Simulation summary

Q: What does r2SCAN+rVV10 give for the reaction Mg-O-H* + LaCp3 → Mg-O-La(C5H5)2* + CpH (next cycle's ligand exchange; following O-H* + MgCp2 → O-Mg(C5H5)* + CpH and then O-Mg(C5H5)* + H2O → O-Mg(OH)* + CpH; the grafted Mg is bonded to two O and one OH of the surface) on α-cristobalite SiO2(101) with 4.9 single silanols per nm² (1.63 nm² cell) (remark: the reference surface relaxed to a lower form; the starting fragment isn't quite the equation's)?
A: The product bond length r(La–O) for the newly formed bond is 2.39 Å.